1T-platinum disulphide by py-sc-fermi, on r2SCAN+rVV10's energies with HSE06's band edges -> log10 of the dissolved donor concentration in cm⁻³ 15.9, log10 of the free electron concentration in cm⁻³ at 300 K 13.9, depth of the electron chemical potential below the bottom of the conduction band at 300 K 0.33 eV